C6H8N2 (space group #14) was studied in rVV10, where its formation energy from the elements equals -0.11 eV atom⁻¹.

Within HSE06+BSE, ordered Si0.75Ge0.25C (space group #38) (P = 3 GPa) is found to have a n at 589 nm including e–h interaction of 2.717.